[r²SCAN] GaO6Sc3 in R3: median energy of the optical transitions = 8.537 eV
[r²SCAN] K2Al2Se3S in Pm, on the lattice of Rb2Al2Se3S: median energy of the optical transitions = 6.979 eV
[r²SCAN] Fr2TeCl6 in Fm-3m, +1.6% biaxial strain in the (110) plane: median energy of the optical transitions = 7.252 eV, energy relative to the unstrained cell = 0.725 meV/atom, mean in-plane stress, positive in tension = 0.332 GPa
[HSE] AlNbO7Sc2 in C2/m, C2/m ordered phase, 0% dissimilar pairs: median energy of the optical transitions = 9.625 eV
[BEEF-vdW] Ag3F7Hf in R3m: median energy of the optical transitions = 9.503 eV
[r²SCAN] Ga2HfMgN4 in P2/m, same cell size and shape as MgSc2HfN4: median energy of the optical transitions = 6.065 eV
[GGA-PBEsol] In2SSe2 in I41md, 2 GPa: median energy of the optical transitions = 5.014 eV
[HSE06+BSE] GeLiNaO6Te in R3: median energy of the optical transitions = 9.530 eV
[GGA-PBEsol] GaO2SbSe in P4mm, -1.5% equibiaxial strain in (001): median energy of the optical transitions = 4.345 eV, energy relative to the unstrained cell = 5.610 meV/atom, mean in-plane stress, positive in tension = -3.648 GPa
[OFR2] CaO6Pb2Ti in F-43m: median energy of the optical transitions = 5.427 eV
[TASK] SiSn in P3m1: median energy of the optical transitions = 4.036 eV
[GGA-PBEsol] Mg4HfSiO8 in P3m1: median energy of the optical transitions = 10.04 eV